Calculated properties

Ti4TaRu3Cu2 in Cm, neutral Cu-site vacancy (14-fold site), supercell size: 30 atoms | PBEsol | DOS within ~0.4 eV of E_F: 0.717 states/eV per atom
WIr8 in I4/mmm, (001) surface, 3.8 Å film | HISS (remark: doubtful) | DOS within ~0.2 eV of E_F: 1.110 states/eV per atom
BNbO4 in F-43m, (110) surface, d_slab = 8.1 Å | r²SCAN | ionisation energy: 6.12 eV
MnN in I4/m, (110) surface, d_slab = 5.3 Å | HSE12 | DOS within ~0.2 eV of E_F: 0.212 states/eV per atom
ThIr2Ge2 in P4/nmm, neutral Th-site vacancy, supercell size: 40 atoms | PBEsol | DOS within ~0.4 eV of E_F: 0.497 states/eV per atom
Al3PAs2 in P63mc, substitutional Si on the As site (site 1 of 2), 1-in-16 replacement | HSE06 (remark: doubtful) | total magnetic moment per cell: 0.000 μ_B | highest spin magnetic moment among all atomic sites: 0.000 μ_B
Ti2Co3Si in P63/mmc | r²SCAN | DOS within ~0.4 eV of E_F: 0.956 states/eV per atom
Ca4Sb2N in I4/mmm | PET-OMAD-S (machine-learned potential) | Hill shear modulus: 25.25 GPa | Hill Young's modulus E_H: 64.49 GPa | elastic stiffness constant C11: 91.82 GPa | elastic stiffness constant C12: 23.36 GPa | elastic stiffness constant C13: 26.61 GPa | elastic stiffness constant C33: 97.40 GPa
Ba3Mg2 in P4/mmm, (110) surface, d_slab = 6.0 Å | r²SCAN | calculated bandgap: 0.00 eV
Y4Se3S in Pm-3m, substitutional Bi on the Y site (next to 6 Se), 1-in-16 replacement | HSE06 (remark: doubtful: it includes the strain energy of another functional's geometry) | substitution energy: 3.80 eV
YScCS in P63mc | PBEsol (remark: without LO-TO splitting) | highest phonon wavenumber at q = 0 (without LO–TO splitting): 568 cm⁻¹
TiTaCo2 in P4/mmm, neutral Ti-on-Ta antisite defect, 32-atom host supercell, chemical potentials taken from the elemental phases | HSE06 (remark: doubtful: it includes the strain energy of another functional's geometry) | energy of formation: -0.21 eV
WMo2Se2Te4 in P3m1, substitutional P on the Te site (site 2 of 4), 1-in-28 replacement | r2SCAN+rVV10 | unit cell dimension a: 3.446 angstrom | c-axis lattice parameter: 21.45 angstrom | ⟨d_NN⟩ (dopant site, 3-fold coordination): 2.372 angstrom | volume change per atom: -0.474 %
MnAu3 in P63/mmc | optPBE-vdW (remark: not the ground state) | calculated bandgap: 0.00 eV
HfRhCuZn in F-43m, (110) surface, d_slab = 10.9 Å | HSE06 | DOS within ~0.2 eV of E_F: 0.553 states/eV per atom
MnFeSn4 in I422, (100) surface, d_slab = 9.7 Å | LDA | work function Φ: 4.52 eV
SiSSe in C2/m | r2SCAN+D3(BJ) | unit cell dimension a: 11.32 angstrom | b lattice parameter: 5.677 angstrom | c-axis lattice parameter: 5.641 angstrom
CsMgBi in P4/nmm, (100) surface, 5.0 Å film | BLYP+D3(BJ) (remark: doubtful: it includes the strain energy of another functional's geometry) | γ_surf: 0.56 J m-2
Sc3PdAg3O8 in C2/m, substitutional Cd on the Ag site (site 2 of 2), 1-in-6 replacement | PBEsol (remark: doubtful: the cells may differ in a second way, such as a distortion that only some of them made, so their differences needn't come from the stated change) | substitution energy: -0.49 eV
Ca3Pd2Sn3 in C2/m | PBEsol | volume per atom: 24.2 Å3/atom
TaPt4 in C2/m, neutral Ta-site vacancy, supercell size: 30 atoms | HSE06 | DOS within ~0.4 eV of E_F: 0.712 states/eV per atom
Ag2CdSnS3Se in Cm | LDA | calculated bandgap: 0.00 eV
SrPdSi3 in I4mm, substitutional Ge on the Si site (5-fold site), 1-in-27 replacement | r²SCAN | DOS within ~0.4 eV of E_F: 0.313 states/eV per atom
Nb3V5 in Cmmm, (010) surface, d_slab = 11.1 Å | PBEsol | work function Φ: 4.77 eV
Zr2Br5Cl in Amm2, neutral Zr self-interstitial, 32-atom host supercell, chemical potentials taken from the elemental phases | rVV10 | energy of formation: 1.62 eV
Mg2RhAu in Fm-3m | HSE06 | DOS within ~0.2 eV of E_F: 0.419 states/eV per atom | avg. Fermi velocity v_F: 6.848 10⁵ m/s
Rb2SrSn2Se4 in C2/m, (010) surface, 8.4 Å film | HISS | calculated minimum direct band gap: 2.064 eV
Ta4Al5 in I4/mmm, neutral H interstitial, 27-atom cell | HSE06 | DOS within ~0.4 eV of E_F: 0.312 states/eV per atom
SnTiO3, 2D sheet | HISS | electron affinity χ: 2.70 eV
CdZn4Se4Te in Imm2, (010) surface, 4.1 Å film | HSE06 | calculated minimum direct band gap: 2.382 eV
Hg5SeTe4 in Cm, Au substituting for Hg (site 5 of 5), 1 in 15 | PBEsol | calculated HOMO-LUMO gap: 0.000 eV
Cd3STe2 in P3m1, (11-20) surface, d_slab = 8.9 Å | HISS | ionisation energy: 6.24 eV